Simulation summary

PBEsol predicts that the lead tin telluride Pb₄Sn₃Te₇ [R3m] ((0001) plane strained biaxially by -1.2%) has an energy relative to the unstrained cell of 1.956 meV/atom and a mean in-plane stress, positive in tension of -0.806 GPa.
r²SCAN gives BaCaPb4 [Pnma] a density of states within about 0.4 eV of the Fermi level of 0.461 states/eV per atom.